DFT results

formula  symmetry  case  theory  remark  result
orthorhombic Mo₅Ti  Cmmm  -  EAM (force field)  -  G_Hill 108.7 GPa; aggregate Young's modulus Y (VRH) 281.3 GPa; Poisson's ratio (Hill) 0.294; isotropic aggregate V_P 6.365 km/s; shear sound speed (polycrystalline) 3.438 km/s; Debye temperature from elastic constants 454.5 K
orthorhombic NiIrFeNb  Pmmm  spins up-up-down  r2SCAN  -  DOS within ~0.4 eV of E_F 0.626 states/eV per atom; spin polarization near the Fermi level -11.17 %; highest spin moment of any atom 2.425 Bohr magnetons
tetragonal Sn₃AlLa₁₂  P4/mmm  -  HSE06  doubtful: it includes the strain energy of another functional's geometry  heat of formation -0.5 eV atom⁻¹
orthorhombic Ni₃Cu₃V₂  Pmmm  +1.2% uniaxial strain along [010]  PBEsol+DMFT  -  theoretical band gap 0.0 eV
TiCoNiCu  Pmmm  -  HSE06  -  heat of formation -0.1 eV atom⁻¹
triclinic Nb₂MoCr₂N₅  P1  -  PBEsol  -  heat of formation -0.7 eV atom⁻¹
Li5NBr2  Immm  +3% biaxial strain in the (001) plane  DD-RSH-CAM  -  theoretical E_g^dir 4.347 eV
orthorhombic Al₂Pb₂O₅  Immm  -  HSE06  doubtful: it includes the strain energy of another functional's geometry  heat of formation -1.8 eV atom⁻¹